1. Sr2La8TiSi5O26 [P1]: r²SCAN density 5.23 g/cm³, energy above competing phases 10 meV/atom, cohesive energy 6.82 eV/atom